Simulation summary

At the DFT-PBEsol level, BiTeSe3 [P21/m] (at 6 GPa) (remark: doubtful: it relaxed to a cell whose proportions differ from the given one's by over 8%) shows a reflectance at 589 nm of 60.56 %, a refractive index at 589 nm of 4.670, an extinction coefficient at 589 nm of 3.900, a refractive index at 193 nm of 1.089 and an extinction coefficient at 193 nm of 1.781.

According to SCAN, intermetallic PdAuSn [F-43m, cubic] has a reflectance at 589 nm of 64.87 %, a refractive index at 589 nm of 1.169, an extinction coefficient at 589 nm of 2.933, a refractive index at 193 nm of 1.210 and an extinction coefficient at 193 nm of 1.657.

According to DFT-PBEsol, Ni$_{2}$LaAsN [Cmcm, orthorhombic] (+3% [001]/[010] shear strain) has a reflectance at 589 nm of 44.10 %, a refractive index at 589 nm of 2.542, an extinction coefficient at 589 nm of 2.376, a refractive index at 193 nm of 2.171 and an extinction coefficient at 193 nm of 1.563.

At the DFT-r2SCAN level, intermetallic Zr$_{3}$Pd$_{3}$Al$_{2}$Ga [Amm2, orthorhombic] shows a reflectance at 589 nm of 58.52 %, a refractive index at 589 nm of 3.672, an extinction coefficient at 589 nm of 3.685, a refractive index at 193 nm of 1.371 and an extinction coefficient at 193 nm of 2.034.

At the DFT-r2SCAN level, Sr2FeZnO6 [Fm-3m] (at 3 GPa) shows a reflectance at 589 nm of 44.71 %, a refractive index at 589 nm of 3.461, an extinction coefficient at 589 nm of 2.267, a refractive index at 193 nm of 1.266 and an extinction coefficient at 193 nm of 0.309.

At the DFT-PBEsol level, ordered Mg$_{0.5}$Cd$_{0.5}$B$_{2}$ [Pmma, orthorhombic] shows a reflectance at 589 nm of 65.34 %, a refractive index at 589 nm of 1.180, an extinction coefficient at 589 nm of 2.978, a refractive index at 193 nm of 3.298 and an extinction coefficient at 193 nm of 1.596.

At the DFT-r2SCAN level, PbTe [Pm-3m] shows a reflectance at 589 nm of 60.36 %, a refractive index at 589 nm of 5.612, an extinction coefficient at 589 nm of 3.593, a refractive index at 193 nm of 0.914 and an extinction coefficient at 193 nm of 2.033. In the lab, PbTe (Fm-3m) shows a refractive index of 5.63 (high-frequency optical limit).

According to DFT-r2SCAN, Al$_{4}$Ga$_{2}$N$_{5}$P [P3m1, trigonal] has a reflectance at 589 nm of 15.61 %, a refractive index at 589 nm of 2.299 and a refractive index at 193 nm of 2.570.

According to MS1, MgLa2CrO6 [R-3] (+1.6% biaxial strain in the (0001) plane) has a reflectance at 589 nm of 14.89 %, a refractive index at 589 nm of 2.217, an extinction coefficient at 589 nm of 0.268, a refractive index at 193 nm of 2.246 and an extinction coefficient at 193 nm of 1.125.

At the DFT-r2SCAN level, Zn$_{3}$N$_{2}$ (trizinc dinitride) [P-3m1, trigonal] shows a reflectance at 589 nm of 24.99 %, a refractive index at 589 nm of 2.914, an extinction coefficient at 589 nm of 0.470, a refractive index at 193 nm of 2.079 and an extinction coefficient at 193 nm of 1.351.

According to DFT-PBEsol, Al$_{5}$NAs$_{2}$Sb$_{2}$ [Cm, monoclinic] (at p = 1 GPa) has a reflectance at 589 nm of 32.97 %, a refractive index at 589 nm of 3.652, an extinction coefficient at 589 nm of 0.391, a refractive index at 193 nm of 1.160 and an extinction coefficient at 193 nm of 2.447.

At the DFT-PBEsol level, the cobalt platinum nickel silicide CoPt$_{2}$Ni$_{3}$Si$_{6}$ [P4mm, tetragonal] (+0.5% strain applied along the [110] axis) shows a reflectance at 589 nm of 50.52 %, a refractive index at 589 nm of 3.530, an extinction coefficient at 589 nm of 2.831, a refractive index at 193 nm of 1.863 and an extinction coefficient at 193 nm of 2.521.